[r²SCAN] tetragonal BaSrIrO4 (No. 107) (remark: doubtful: the cells may be in different spin or electronic states, so their differences needn't come from the stated change): density of states within about 0.4 eV of the Fermi level = 0.348 states/eV per atom
[HSE] tetragonal calcium peroxide (No. 139): computed band gap = 5.04 eV